First-principles data

When CaMnWO6 in #149 is calculated with PBEsol, the volume is 12.2 A^3/atom.